DFT results

ordered Mg0.4Cd0.2Zn0.4Se in Imm2, no. 44
functional: the study of doping limits (r2SCAN, against HSE06's band edges)
n-type doping limit below the conduction-band bottom: -0.29 eV
p-type doping limit above the valence-band top: -0.09 eV
higher doping limit: -0.09 eV

N2SrZn2 in P-3m1, no. 164
functional: the study of doping limits (r2SCAN, against HSE06's band edges)
n-type doping limit below the conduction-band bottom: -0.12 eV
p-type doping limit above the valence-band top: 0.14 eV
lower doping limit: -0.12 eV

α'-Sr2SiO4 in Pnma
functional: the study of doping limits (r2SCAN, against HSE06's band edges)
n-type doping limit below the conduction-band bottom: 0.96 eV

RhSbSe in P2_13, no. 198
functional: the study of doping limits (r2SCAN+rVV10, against HSE06's band edges)
n-type doping limit below the conduction-band bottom: -0.74 eV
p-type doping limit above the valence-band top: -0.19 eV

BeHgTe2 in I-42d, no. 122
functional: the study of doping limits (r2SCAN+rVV10, against HSE06's band edges)
n-type doping limit below the conduction-band bottom: 0.79 eV
p-type doping limit above the valence-band top: -0.54 eV

spinel Sc2Se4Zn
functional: the study of doping limits (r2SCAN, against HSE06's band edges)
n-type doping limit below the conduction-band bottom: -0.76 eV
p-type doping limit above the valence-band top: -0.20 eV

Cu4S4Ti in I-42m, no. 121
functional: the study of doping limits (r2SCAN+rVV10, against HSE06's band edges)
n-type doping limit below the conduction-band bottom: 0.82 eV
p-type doping limit above the valence-band top: -0.07 eV

MgO4Sc2 in Fd-3m, no. 227
functional: the study of doping limits (r2SCAN, against HSE06's band edges)
n-type doping limit below the conduction-band bottom: 0.58 eV
p-type doping limit above the valence-band top: 2.00 eV

BaP2Sn2 in R-3m, no. 166
functional: the study of doping limits (r2SCAN+rVV10, against HSE06's band edges)
n-type doping limit below the conduction-band bottom: 0.221 eV
p-type doping limit above the valence-band top: -1.57 eV

K2MgTe2 in Ibam, no. 72
functional: the study of doping limits (r2SCAN+rVV10, against HSE06's band edges)
n-type doping limit below the conduction-band bottom: 0.29 eV
p-type doping limit above the valence-band top: 0.17 eV
lower doping limit: 0.17 eV

ordered Mg0.25Hg0.75S in P-43m, no. 215
functional: the study of doping limits (r2SCAN+rVV10, against HSE06's band edges)
n-type doping limit below the conduction-band bottom: -0.42 eV
p-type doping limit above the valence-band top: 0.37 eV

CdIn2Sb4Si in I-42m, no. 121
functional: the study of doping limits (r2SCAN, against HSE06's band edges)
n-type doping limit below the conduction-band bottom: 0.222 eV
p-type doping limit above the valence-band top: 0.03 eV

B2MgO6Sn in R-3, no. 148
functional: the study of doping limits (r2SCAN, against HSE06's band edges)
n-type doping limit below the conduction-band bottom: 1.00 eV
p-type doping limit above the valence-band top: 1.71 eV

Ag2CO3 (silver carbonate) in P2_1/m, no. 11
functional: the study of doping limits (r2SCAN+rVV10, against HSE06's band edges)
n-type doping limit below the conduction-band bottom: 0.46 eV
p-type doping limit above the valence-band top: -1.11 eV

Ca3MoO6 in R-3, no. 148
functional: the study of doping limits (r2SCAN, against HSE06's band edges)
n-type doping limit below the conduction-band bottom: -0.48 eV
p-type doping limit above the valence-band top: 1.51 eV
lower doping limit: -0.48 eV

Cd2MgS3 in Cmc2_1, no. 36
functional: the study of doping limits (r2SCAN+rVV10, against HSE06's band edges)
n-type doping limit below the conduction-band bottom: -0.43 eV
p-type doping limit above the valence-band top: 0.13 eV